Calculated properties

Formula & Space group & Functional & Fermi-level density of states normalized to its average on the emptier side & Mean DOS on the emptier side of the Fermi level [per eV per atom] \\
\hline
Cu13Ga2 & C2/m & r²SCAN & 1.105 & 0.25 \\
trigonal Bi4InTe7 & No. 164 & r2SCAN+rVV10 & 0.87 & 0.38 \\
orthorhombic Hf3Se & No. 63 & r²SCAN & 0.864 & 0.63 \\